{"formula": "the reaction Ir(C2H4)2(acac)* + O* → Ir(C2H4)2* + CH3C(O)2CHC(CH3)O* on Ir(100)", "case": "acac: acetylacetonate", "xc": "harmonic transition-state theory on r2SCAN+rVV10//rev-vdW-DF2", "remark": "the same calculation in rev-vdW-DF2 missed its lab check on barriers; the path may rise further; only an estimate, as no saddle converged", "log10 of the forward reaction rate per site in s⁻¹ at unit coverages and 200 °C": 3.1, "log10 of the forward reaction rate per site in s⁻¹ at unit coverages and 300 °C": 4.9, "log10 of the forward reaction rate per site in s⁻¹ at unit coverages and 400 °C": 6.2}